monoclinic hafnia [P21/c], sulfur-oxygen pair (S_{O}–O_{i}), charge -2, on the O site with 3 Hf at 2.04 to 2.14 Å, atom: S with 5 Hf at 2.40 to 3.07 Å and 9 O at 2.60 to 3.01 Å, part of the defect; DFT-r2SCAN; ground-state partial charge on sulfur from Bader analysis: -1.10 e